Simulation summary

Q: What does TASK give for Si at the Ga site near the GaN(0001) interface with Al2SiO5 on top (Al2SiO5/GaN interface 1, gallium-polar (0001) orientation of the GaN, 3.5 Å into the GaN) (remark: one site in one model; shallow levels aren't counted)?
A: The stable charge from the valence band maximum to the conduction band minimum of GaN is 1 e.